Computed values

r2SCAN (on a learned potential's structures, which DFT didn't relax again where its forces were small, with any size correction from that potential's own relaxations) run on YPaO4 [I41/amd], ion: Cu, by: interstitial, directions: 1 finished: copper interstitial migration energy along the most favorable pathway = 2.14 eV
r2SCAN (on a learned potential's structures, which DFT didn't relax again where its forces were small, with any size correction from that potential's own relaxations) run on BaTiO3 [P63/mmc], ion: Cu, by: interstitial, directions: 1 finished: copper interstitial migration energy along the most favorable pathway = 2.88 eV